## YZr2N3 in I4/mmm
DFT-PBEsol results
electron-phonon resistivity at 300 K: 17.8 μΩ cm

## MgIr4Al3 in P4/mmm
DFT-r2SCAN results
electron-phonon resistivity at 300 K: 1.6 μΩ cm

## Mg3Au2Bi in P4/mmm
DFT-PBEsol results
electron-phonon resistivity at 300 K: 11.3 μΩ cm

## ScHfTcPt in F-43m
DFT-r2SCAN results
electron-phonon resistivity at 300 K: 9.0 μΩ cm

## ThSe in Pm-3m
DFT-PBEsol results
electron-phonon resistivity at 300 K: 5.0 μΩ cm

## Th2Sb2AsS in Pmma
DFT-r2SCAN results
electron-phonon resistivity at 300 K: 14.8 μΩ cm

## NaY3Bi2Te2 in R-3m
DFT-PBEsol results
electron-phonon resistivity at 300 K: 67.7 μΩ cm

## NbPS in Immm
DFT-r2SCAN results
electron-phonon resistivity at 300 K: 98.3 μΩ cm

## La3PdAl3Ge2 in P-62m
DFT-PBEsol results
electron-phonon resistivity at 300 K: 82.7 μΩ cm

## Th2Tl in I4/mcm
DFT-PBEsol results
electron-phonon resistivity at 300 K: 40.2 μΩ cm

## LaCd2Al2 in I4/mmm
DFT-PBEsol results
electron-phonon resistivity at 300 K: 24.8 μΩ cm

## L12 Zr3Al
DFT-r2SCAN results
electron-phonon resistivity at 300 K: 36.5 μΩ cm
measured: resistivity 93 μΩ cm (293 K)

## LiNi4Sn5 in P-6m2
DFT-PBEsol results
electron-phonon resistivity at 300 K: 10.5 μΩ cm

## SrPd3Be2 in P6/mmm
DFT-PBEsol results
electron-phonon resistivity at 300 K: 9.0 μΩ cm

## ScPd3H2 in I4/mmm
DFT-r2SCAN results
electron-phonon resistivity at 300 K: 12.6 μΩ cm

## ZrIn in P4/mmm
DFT-r2SCAN results
electron-phonon resistivity at 300 K: 15.2 μΩ cm

## NaPd2In in I4/mmm
DFT-PBEsol results
electron-phonon resistivity at 300 K: 4.5 μΩ cm

## Ta2TcOs in Fm-3m
DFT-r2SCAN results
electron-phonon resistivity at 300 K: 29.5 μΩ cm

## SrZn2Si2 in I4/mmm
DFT-r2SCAN results
electron-phonon resistivity at 300 K: 23.8 μΩ cm

## ScRhPd2H2 in I4/mmm
DFT-r2SCAN results
electron-phonon resistivity at 300 K: 27.9 μΩ cm

## TiNbCu2Ga4 in I4/mmm
DFT-PBEsol results
electron-phonon resistivity at 300 K: 11.5 μΩ cm

## Mg2Pt in I4/mcm
DFT-PBEsol results
electron-phonon resistivity at 300 K: 8.2 μΩ cm

## LiSr2Pt2 in Immm
DFT-PBEsol results
electron-phonon resistivity at 300 K: 11.3 μΩ cm

## HfVSi in P4/nmm
DFT-PBEsol results
electron-phonon resistivity at 300 K: 17.4 μΩ cm

## Pd3Tl2Se2 in R-3m
DFT-r2SCAN results
electron-phonon resistivity at 300 K: 79.2 μΩ cm

## Li6SiAs in P4/mmm
DFT-PBEsol results
electron-phonon resistivity at 300 K: 19.9 μΩ cm

## L12 TaIr3
DFT-r2SCAN results
electron-phonon resistivity at 300 K: 7.8 μΩ cm

## HfAs in P63/mmc
DFT-PBEsol results
electron-phonon resistivity at 300 K: 34.9 μΩ cm

## LiOs2Be7Si2 in P3m1
DFT-r2SCAN results
electron-phonon resistivity at 300 K: 47.2 μΩ cm

## BaB5C in P4mm
DFT-r2SCAN results
electron-phonon resistivity at 300 K: 6.9 μΩ cm

## Pd5ZnSe in P4/mmm
DFT-PBEsol results
electron-phonon resistivity at 300 K: 25.4 μΩ cm

## TiCuGa2 in P4/mmm
DFT-PBEsol results
electron-phonon resistivity at 300 K: 12.5 μΩ cm